* CaMgO2 (space group Pmmn): r2SCAN enthalpy of formation -3.02 eV atom⁻¹
* tetragonal Al3Os4Fe (space group P4/mmm): r2SCAN enthalpy of formation -0.31 eV atom⁻¹
* orthorhombic Cu3SF (space group Pnma): r2SCAN+rVV10 enthalpy of formation -0.59 eV atom⁻¹
* Nb2VO7 (space group C2): r2SCAN+U+rVV10 enthalpy of formation -2.79 eV atom⁻¹
* MgCN2 (space group Cmcm): r2SCAN+rVV10 enthalpy of formation -0.70 eV atom⁻¹ [measured: MgCN2 (R-3m): formation enthalpy -61 kcal/mol (298 K)]
* orthorhombic N2S3Cl (space group Pbca): r2SCAN+rVV10 enthalpy of formation 0.24 eV atom⁻¹
* tetragonal SrInO4N (space group P4bm): r2SCAN enthalpy of formation -1.53 eV atom⁻¹
* monoclinic Zr3SrCS5 (space group P2/m): r2SCAN enthalpy of formation -1.69 eV atom⁻¹
* orthorhombic KP (potassium monophosphide) (space group P2_12_12_1): r2SCAN+rVV10 enthalpy of formation -0.56 eV atom⁻¹
* monoclinic Co2K2O3 (space group C2/m): r2SCAN enthalpy of formation -1.25 eV atom⁻¹
* LuY5Cu6Ge6 (space group P31m): r2SCAN+rVV10 enthalpy of formation -0.77 eV atom⁻¹
* hexagonal In4As2S3 (space group P6_3/mmc): r2SCAN+rVV10 enthalpy of formation -0.48 eV atom⁻¹
* TiTaFe4SnGe (space group P4/mmm): r2SCAN enthalpy of formation -0.11 eV atom⁻¹
* trigonal Mn3BaSe4 (space group P3_121): r2SCAN enthalpy of formation -1.29 eV atom⁻¹
* hexagonal Mn5Ge3: PBEsol enthalpy of formation -0.06 eV atom⁻¹
* Ni2MoS5 (space group Pmn21): r2SCAN+rVV10 enthalpy of formation -0.60 eV atom⁻¹